Q: What does ωB97M-V//ωB97X-D3(BJ) give for removal of one neutral chlorine atom from AgCl(CO)⁺ in vacuum to leave Ag(CO)⁺ (remark: not checked against measurements)?
A: The dissociation energy at 0 K is 0.81 eV.

Task: estimate the ωB97M-V//ωB97X-D3(BJ) result for the gas-phase dissociation SbH2(NHMe)⁻ → SbH(NHMe) + H⁻ (remark: not checked against measurements; the ion is at best metastable).
Answer: dissociation energy at 0 K 1.57 eV

Task: estimate the ωB97M-V//ωB97X-D3(BJ) result for the TaH2Cl⁻ + Cl dissociation channel of isolated TaH2Cl2⁻ (remark: not checked against measurements; a ground state's spin is unsure).
Answer: dissociation energy at 0 K 5.44 eV

Task: estimate the ωB97M-V//ωB97X-D3(BJ) result for the Br⁻ + SnO dissociation channel of isolated SnOBr⁻ (remark: not checked against measurements).
Answer: dissociation energy at 0 K 1.39 eV

Q: What does ωB97M-V//ωB97X-D3(BJ) give for the gas-phase dissociation TiCl4(PH3)⁺ (in loosely held pieces) → TiCl3(PH3)⁺ + Cl (remark: not checked against measurements; DFT may falsely share the charge between the ion's pieces)?
A: The dissociation energy at 0 K is 1.45 eV.

Q: What does ωB97M-V//ωB97X-D3(BJ) give for the gas-phase dissociation PdCp(OH)⁺ → Pd(OH)⁺ + Cp (remark: not checked against measurements)?
A: The dissociation energy at 0 K is 3.56 eV.

Q: What does ωB97M-V//ωB97X-D3(BJ) give for the gas-phase dissociation SiH2(OSiMe3)⁺ → SiH(OSiMe3)⁺ + H (remark: not checked against measurements)?
A: The dissociation energy at 0 K is 3.70 eV.

Q: What does ωB97M-V//ωB97X-D3(BJ) give for the gas-phase dissociation Ta(OMe)2⁻ → Ta(OMe)⁻ + OCH3 (remark: not checked against measurements; a ground state's spin is unsure)?
A: The dissociation energy at 0 K is 5.43 eV.